Formula & Space group & Method & ⟨q$_{Bader}$⟩(Fe) [e] & ⟨q$_{Bader}$⟩(Rh) [e] \\
\hline
orthorhombic Fe$_2$Rh & Cmmm & DFT (r2SCAN) & 0.37 & -0.74 \\